monoclinic NiRuSi₂ (space group P2₁, No. 4) by r²SCAN -> reflectance dip wavelength 720 nm, minimum reflectance of the dip 42 %
cubic Ra₂LuIrO₆ (space group Fm3̄m, No. 225) by r²SCAN -> reflectance dip wavelength 420 nm, minimum reflectance of the dip 8 %
tetragonal Ti₂MoB₂ (space group P4/mbm, No. 127) by r²SCAN -> reflectance dip wavelength 580 nm, minimum reflectance of the dip 47 %
hexagonal Zr₆SnBi₂ (space group P6̄2m, No. 189) by r²SCAN -> reflectance dip wavelength 490 nm, minimum reflectance of the dip 34 %
Mg3Pd2Zn2Ga4 (space group P-3m1) by r²SCAN -> reflectance dip wavelength 580 nm, minimum reflectance of the dip 58 %
Sr2GeSi2 (space group C2/m) by r²SCAN -> reflectance dip wavelength 620 nm, minimum reflectance of the dip 40 %
YTaIr2Al (space group I-4m2) by r²SCAN -> reflectance dip wavelength 440 nm, minimum reflectance of the dip 43 %
PtAuAl4 (space group P4/mmm) by r²SCAN -> reflectance dip wavelength 430 nm, minimum reflectance of the dip 11 %
rhombohedral Ca₄Y₃ScSe₈ (space group R3̄m, No. 166) by r²SCAN -> reflectance dip wavelength 540 nm, minimum reflectance of the dip 6 %
rhombohedral Sc₄Ru₂PdZn (space group R3̄m, No. 166) by r²SCAN -> reflectance dip wavelength 440 nm, minimum reflectance of the dip 42 %
cubic RuRhCuSi (space group F4̄3m, No. 216) by r²SCAN -> reflectance dip wavelength 570 nm, minimum reflectance of the dip 48 %
tetragonal ScAuAs₂ (space group P4/nmm, No. 129) by r²SCAN -> reflectance dip wavelength 500 nm, minimum reflectance of the dip 50 %